Calculations on BaNbSbO6 (P-31c) with DFT (r2SCAN) yield an electron mass m* in the basal (ab) plane of 0.63 m_e.